DFT results

CdAlGaSe2Te2 (space group C2) | r2SCAN meta-GGA | mean distance from the Al site to its 4 nearest neighbours 2.521 Å
Ta8Al2SiGe (space group P422) | PET-OMat-S (machine-learned potential) | shear modulus (Hill average) 93.79 GPa | Young's modulus (Hill average) 241.7 GPa | highest zone-centre vibration of the computed cell 430.2 cm⁻¹ | energy of mixing from Ta4AlSi and Ta4AlGe in the I422 structure -4.669 meV/atom | Poisson's ratio (Hill average) 0.288 | longitudinal speed of sound in a polycrystal 4.907 km/s
WNi3 (space group Pm-3m) | DFT (PBEsol) | elastic Debye temperature 342.4 K
TiV2Co6Sn3 (space group Immm), under 4 GPa pressure | PET-OMat-S (machine-learned potential) | volume 13.5 Å³ per atom